Simulation summary

* surface-fluorinated monoclinic ZrO2(-111) (F areal density 18.0 nm⁻²), recoil ejection of ZrF from the surface, kick along the outward normal to the group ZrF as a whole with ligands that it shared with its neighbours, which has 3 Zr-O, 3 Zr-F and 1 F-Zr bonds to the surface and whose Zr lies 2.30 Å below the highest atom, 1.33 nm² cell at 0 K: r²SCAN mean Bader charge of the F bonded to it (before the kick) -0.78 e, mean Bader charge of the O bonded to it (before the kick) -1.29 e, mean Bader charge of the Zr bonded to it (before the kick) 2.77 e